Calculated properties

| Formula | Space group | Case | Theory | Volume [Å³/atom] |
|---|---|---|---|---|
| Ga4TeSeS2 | P3m1 | +0.5% (0001) biaxial strain | rVV10 | 25.6 |